First-principles data

Crystal, Space group, System, Method, Heat of solution of Mo on Nb's site [eV], Heat of solution of Mo on Nb's site at saturation [eV], Change of volume by one atom of Mo on Nb's site [Å³]
Nb4GaC2 (niobium gallium carbide), Cmcm, Mo as a dilute alloying solute, r²SCAN, 0.26, 0.35, -2.4